Computed values

1. triclinic Cs2SeSO5 (P1, triclinic): Hartree-Fock (remark: doubtful: it includes the strain energy of another functional's geometry) enthalpy of mixing ΔH_mix from the P1 end members Cs2Se2O5 and Cs2S2O5 6.713 meV per atom